First-principles data

ωB97X-D3(BJ) run on gaseous PbBr3⁻, singlet, anion of: lead tribromide finished: Pb-Br distance (center to ligand) = 2.682 Å, smallest Br-Pb-Br angle = 98 degrees, largest Br-Pb-Br angle = 99 degrees